Simulation summary

Calculations on the aqueous-phase scission of the Si-C linkage by OH⁻ in the SiF₃-CH₃ cluster representing an organosilicate low-κ dielectric (plus 3 explicit H2O, etchant conc. 1 M, proceeding associatively) with r²SCAN-D4/SMD//B3LYP-D4 (remark: this method missed its lab check) yield a Gibbs free energy of the reactant complex relative to the separated reactants at 25 °C of 29.0 kJ/mol, a first transition-state free energy with respect to infinitely separated reactants (silicon–oxygen bond formation and hydrogen transfer, 25 °C) of 35.5 kJ/mol, a Gibbs free energy change for forming the intermediate adduct from the separated reactants at 25 °C of -41.5 kJ/mol, a Gibbs energy of the second transition state relative to the separated reactants (Si-O forms, Si-C breaks and H transfer, 25 °C) of 83.7 kJ/mol and a G(product complex) − G(separated reactants) at 25 °C of -146.3 kJ/mol.
With RPBE//rev-vdW-DF2, we obtain for SiCl3N(CH3)2 adsorbed on Si-terminated ZrSi2(021) (axes c < a < b) (remark: the same calculation in rev-vdW-DF2 missed its lab check) an energy of adsorption (negative = exothermic) of 0.33 eV and an E_f vs. CH₄(g), NH₃(g), SiH₄(g), HCl(g) and H₂(g) of 0.14 eV.